Computed values

| compound | method | remark | result |
|---|---|---|---|
| the gas-phase reaction Ge(OEt)2 → GeH(OEt) + MeCHO | ωB97M-V | not checked against measurements; the saddle lies below the separated products | single-step barrier height in enthalpy at 298 K 145.6 kJ/mol; ΔG‡ (298 K, 1 bar), one step 147 kJ/mol; ΔG‡ (500 K, 1 bar), one step 147 kJ/mol; ΔG‡ (700 K, 1 bar), one step 147 kJ/mol; entropy of activation at 298 K and 1 bar (one step) -4 J/(mol K) |
| gas-phase oxidative addition Ir(EtCp)(CO) + H2 → IrH2(EtCp)(CO) | PBE0-D3(BJ)//ωB97X-D3(BJ) | the same calculation in ωB97M-V missed its lab check on activation energies; strong spin-orbit coupling is left out | activation enthalpy ΔH‡ at 298 K for the triplet pathway from isolated reactants 41.6 kJ/mol |